Compound	Space group	System	Method	Remark	Result
clean (10-10) surface of AlN	-	B atom (in B2H6; bonded to 4 H, and to Al of the surface) of reacted B2H6 (rearranged), surface coverage 1.08 nm⁻²	r2SCAN+rVV10	other products may be lower	length of the shortest boron–hydrogen bond 1.19 Å; d_max(B–H) 1.30 Å; interatomic distance of the B-Al bond (adsorbate to substrate) 2.35 Å; vertical distance above the highest heavy atom of the adsorbate-free surface 2.3 Å
the aqueous reaction SiH(CH3)3 + H2O → Si(OH)(CH3)3 + H2	-	undissociated molecules at 1 mol/L in pure water, no explicit solvent	DLPNO-CCSD(T)/CBS//B3LYP-D4 plus ωB97M-V/SMD solvation	checked against only a few measurements	Δ_rG(25 °C) -76.2 kJ/mol
theta-Al2O3	C2/m	Pt_i center, in the most stable geometry along its diffusion pathway	r²SCAN	not checked against measurements	algebraically smallest eigenvalue of P_ij, the elastic dipole tensor, in the 0 charge state (positive if the crystal expands) 17.0 eV; intermediate eigenvalue of the elastic dipole tensor in charge state 0 (positive for lattice expansion) 25.9 eV; P_1 in the 0 charge state (elastic dipole principal values ordered P_1 ≥ P_2 ≥ P_3, positive for dilatation of the crystal) 32.3 eV
aqueous reaction in which a water molecule cleaves the B-O bond of B(OH)2-OSi(OH)3 (model cluster for borosilicate glass)	-	associative reaction in pure water with 2 more waters included explicitly	LC-ωPBE-D3(BJ)/SMD//B3LYP-D4	this method missed its lab check; the change with temperature is unreliable	log10 of the reaction rate per bond in 1/s from the Eyring equation for pure water at 80 °C 0.9; log10 of the reaction rate per bond in 1/s from the Eyring equation for pure water at 160 °C 1.3
MoSi2	I4/mmm	brittle cleavage along a (001) sheet of C solutes occupying Si lattice sites, C11b structure, 2.44 C per nm² or 1 per 4 primitive cells of the plane, charge-neutral cell, cleaved between atomic planes 1.33 Å apart, Si-terminated on both sides	r²SCAN	not checked against measurements	segregation energy per C atom from the bulk to the relaxed fracture surface (negative for an embrittler) -2.31 eV; relative change in relaxed cleavage energy compared with the pristine crystal -18.3 %; ideal work of separation to form two relaxed surfaces 4.02 J/m²
complex of one oxygen vacancy and 2 hydrogen atoms near the interface of orthorhombic-phase Hf0.5Zr0.5O2(100) on amorphous SiO2	-	d = 5.9 Å from interface 1, in the o-Hf0.5Zr0.5O2 region	HSE06	one site in one model; the passivant doesn't stay bonded at the defect; not checked against measurements	binding energy (positive if bound) relative to 2 separate atoms of interstitial H 6.2 Å into the orthorhombic Hf0.5Zr0.5O2 (Fermi level at the VBM of orthorhombic Hf0.5Zr0.5O2) -0.24 eV
GaN	P63mc	Sc on Ga's site at the perfect basal screw dislocation, Burgers vector 1/3⟨11-20⟩, line along ⟨11-20⟩, core structure: shuffle set, in the middle of a six-membered ring, one defect per 12.7 Å of line	r²SCAN	-	nearest-neighbour distance of Sc in the bulk, charge state 0 2.06 Å; Löwdin partial charge of Sc in the bulk for the 0 charge state 1.21 e; defect-induced volume change upon relaxation in the bulk, charge 0 5.7 Å³
gaseous Ga(SiH3)2	-	name: bis(silyl)gallium	binary-encounter-Bethe (BEB) theory on G0W0 levels//ωB97X-D3(BJ)	not checked against measurements	Maxwell-averaged electron ionisation rate coefficient ⟨σv⟩ at T_e = 2 eV 9.2e-16 m³/s; Maxwell-averaged electron ionisation rate coefficient ⟨σv⟩ at T_e = 3 eV 5.4e-15 m³/s; Maxwell-averaged electron ionisation rate coefficient ⟨σv⟩ at T_e = 5 eV 2.8e-14 m³/s; Maxwell-averaged electron ionisation rate coefficient ⟨σv⟩ at T_e = 10 eV 1.2e-13 m³/s